Calculated properties

According to DFT (r2SCAN), the (112) surface of ThAu2InAl [P4/nmm] (remark: on (112), N next to Th, H to Au and Th) has a dissociation barrier of adsorbed NH3 (r2SCAN) of 0.93 eV and a NH3 dissociation TS energy (r2SCAN) of -0.25 eV. Experimentally, N4Si3 (phase not stated) has a mean surface energy of 1.8 J/m² (powder, clean, not oxidised). According to DFT (r2SCAN), N4Si3 [P6/m, hexagonal] has an average surface energy γ_avg of the Wulff particle of 2.33 J m⁻², a Wulff area ratio A_{hkl}/A_total for the dominant form of 47 %, a degree of flatness of the equilibrium particle shape of 1, an elongation of the crystal's equilibrium form of 1.13, a sphericity of the equilibrium crystal shape of 0.93 and a formation energy ΔE_f for a 5 nm crystallite of -0.941 eV per atom. At the r2SCAN+rVV10 level, BaCuLiS4Sn [I-4, tetragonal] (face: (0 0 1)) (remark: with most of the surface rearranged) shows an average surface energy γ_avg of the Wulff particle of 0.57 J m⁻², a Wulff area ratio A_{hkl}/A_total for the dominant form of 30 %, a degree of flatness of the equilibrium particle shape of 1, an elongation of the crystal's equilibrium form of 1.13, a sphericity of the equilibrium crystal shape of 0.94 and a formation energy ΔE_f for a 5 nm crystallite of -1.083 eV per atom. At the r2SCAN+rVV10 level, FInRa2Sb2 [P212121, orthorhombic] shows a minimum swap energy ΔE_swap over pairs of unlike atoms of 2.55 eV. At the hybrid DFT (HSE06) level, AsInRb [P21/c, monoclinic] shows a calculated direct gap E_g^dir of 1.21 eV. According to DFT (r2SCAN), a (100)-oriented surface of Ni4PrRu [Cmmm, orthorhombic] has a specific surface energy of 1.98 J m⁻². At the DFT (r2SCAN) level, As2RbSc4Te3 [P-6m2, hexagonal] shows a volume of 26.3 Å^3/atom. According to DD-RSH-CAM, as a correction to r2SCAN+rVV10, a (0001)-oriented surface of GaGeH3CO3 [R-3, rhombohedral] has a DD-RSH-CAM ionization potential of 8.58 eV and an EA (DD-RSH-CAM) of 0.57 eV. At the DFT (r2SCAN) level, Cu3LiV3 [Cmmm, orthorhombic] shows a net spin moment of 0.00 μB per atom. According to r2SCANh, Bi8Ga14O36RuTi [P1, triclinic] has an E_f of -1.85 eV per atom. According to DFT (r2SCAN), BPd4 [Pm-3m, cubic] has a net spin moment of 0.00 μB per atom. According to r2SCAN+rVV10, H2MgO4Sn [Pm, monoclinic] has an E_f of -1.87 eV per atom. According to DFT (r2SCAN), a (1-10)-oriented surface of CuO6Y3 [P-1, triclinic] has a specific surface energy of 0.96 J m⁻². At the DFT (r2SCAN) level, C7Nb4Ta3 [P63/m, hexagonal] shows a density of 10.61 g/cc, an energy above the lowest-energy combination of other phases of 3 meV/atom, a cohesive energy E_c of 8.03 eV per atom and a density of states at the Fermi level of 0.18 per eV per atom. According to r2SCAN+rVV10, B5Ca4N5Ni5Sr [P4/n, tetragonal] has a density of 4.66 g/cc, an energy above the lowest-energy combination of other phases of 12 meV/atom, a cohesive energy E_c of 5.52 eV per atom and a density of states at the Fermi level of 0.12 per eV per atom. At the r2SCAN+rVV10 level, CY2 electride [R-3m, rhombohedral] shows an elastic shear modulus of 31 GPa and a Young's modulus (Y) of 80 GPa. At the DFT (r2SCAN) level, Co2IrPt2 [R-3m, rhombohedral] shows an elastic shear modulus of 112 GPa and a Young's modulus (Y) of 293 GPa. According to DFT (r2SCAN), the (10-12) surface of BaAs [P-62m] (remark: may be polar) has a specific surface energy of 0.61 J m⁻². At the r2SCAN+rVV10 level, Na7TlCl8 [P4/mmm] shows a bulk elastic modulus of 27 GPa. At the DFT (r2SCAN) level, Li6Be2O5 [C2] shows a density of 2.20 g/cc, an energy above the lowest-energy combination of other phases of 62 meV/atom and a cohesive energy E_c of 4.64 eV per atom. According to hybrid DFT (HSE06), BiIn7Ga16N24 [Pm] has a volume of 12.7 Å^3/atom. According to r2SCAN+rVV10, a (0001)-oriented surface of O12WY6 [R-3, rhombohedral] has a specific surface energy of 1.06 J m⁻². At the HSE06+D3 level, FHO9Zn9 [P1, triclinic] shows a calculated electronic band gap of 2.52 eV. According to r2SCAN+U, Bi2CaO4 [R-3m, rhombohedral] has a volume of 18.7 Å^3/atom. At the r2SCAN+rVV10 level, AsNb4Se [Pmma, orthorhombic] shows a net spin moment of 0.00 μB per atom. At the hybrid DFT (HSE06) level, Zn2InAl3Se8 [P-4] shows a calculated direct gap E_g^dir of 2.82 eV and a calculated band gap with SOC of 2.68 eV. At the DFT (r2SCAN) level, CaF2KNSr [P21/m, monoclinic] shows an elastic shear modulus of 29 GPa and a Young's modulus (Y) of 74 GPa. According to BEEF-vdW, Ni5PtZn2 [I4/mmm, tetragonal] has a net spin moment of 0.32 μB per atom. At the hybrid DFT (HSE06) level, Ge2MgNi4Zn5 [Imma, orthorhombic] shows a calculated electronic band gap of 0.00 eV. At the RPBE level, the (001) surface of BaCuN [C2/c] shows a RPBE-calculated nitrogen adsorption energy ΔE_N* of 0.77 eV. According to HSE06 with spin-orbit coupling, rock-salt PbSe [Fm-3m, cubic] has an E_g,dir − E_g (HSE06+SOC) of 0.00 eV and a HSE06 energy gap without minus with spin-orbit interaction of 0.57 eV. At the DFT (r2SCAN) level, a (0001)-oriented surface of RhRu3 [R-3m, rhombohedral] shows a specific surface energy of 2.09 J m⁻².